Calculated properties

Hf2Ni2Zn3 (#12) by vdW-DF3-opt2 → density of electronic states g(E) within roughly 0.2 eV on either side of the Fermi level 0.569 states/eV per atom
CaLaZn (#107), uniaxial strain ε = -0.8% along [100] by vdW-DF-C09 → density of electronic states g(E) within roughly 0.2 eV on either side of the Fermi level 0.771 states/eV per atom, mean Fermi velocity ⟨v_F⟩ 3.161 10⁵ m/s, strain energy per atom 0.098 meV per atom, tension-positive uniaxial stress -0.311 GPa
cubic molybdenum monocarbide by r2SCAN meta-GGA → density of electronic states g(E) within roughly 0.2 eV on either side of the Fermi level 0.637 states/eV per atom, mean Fermi velocity ⟨v_F⟩ 5.936 10⁵ m/s, total energy with respect to the WC structure type 315.2 meV per atom
Cs2NaZnF6 (#225), under biaxial strain of +1% in the (111) plane, other dimensions fixed by DFT-LDA (remark: doubtful: the average over energy may be far from the value at the Fermi level itself, and can even change the other way) → density of electronic states g(E) within roughly 0.2 eV on either side of the Fermi level 1.097 states/eV per atom
Ta3MoN2 (#156), biaxially strained by -1.5% in the (0001) plane by HISS+SOC → density of electronic states g(E) within roughly 0.2 eV on either side of the Fermi level 0.407 states/eV per atom, strain energy per atom 3.760 meV per atom, mean in-plane normal stress in the tension-positive convention -2.463 GPa
Ca3Mg (#63) by DFT (PBEsol) → density of electronic states g(E) within roughly 0.2 eV on either side of the Fermi level 1.296 states/eV per atom
TiTaIrNi5 (#25), biaxially strained by -0.5% in the (010) plane by DFT (PBEsol) (remark: doubtful: the average over energy may be far from the value at the Fermi level itself, and can even change the other way) → density of electronic states g(E) within roughly 0.2 eV on either side of the Fermi level 0.363 states/eV per atom
Ta2Te3 (#12), biaxially strained by -0.5% in the (001) plane by rev-vdW-DF2 → density of electronic states g(E) within roughly 0.2 eV on either side of the Fermi level 0.476 states/eV per atom, strain energy per atom 0.423 meV per atom, mean in-plane normal stress in the tension-positive convention -0.465 GPa